First-principles data

HfZr2CrC4 [P1], Cm order | r2SCAN meta-GGA | mean atomic volume 12 A^3/atom
MgAgZn2Se4 [#40] | SevenNet-l3i5 (machine-learned potential) | mean atomic volume 25 A^3/atom